Calculated properties

compound & system & theory & remark & segregation energy relative to a substitutional site in bulk Mo (negative = favorable segregation) [eV] \\
\hline
Ge solute at the Σ17 (530)[001] symmetrical tilt GB in bcc Mo & substitutional at a Mo site 0.5 Å from the GB plane, one solute per 0.87 nm² & r2SCAN & this method missed its lab check & -0.67 \\